## InAlCl6 (C2), sheet, 2 layers
HSE06+D3 results
cleavage energy: 0.14 J/m2

## 4H-cadmium bromide, nanosheet, 1 layer
HSE06+D3 results
cleavage energy: 0.14 J/m2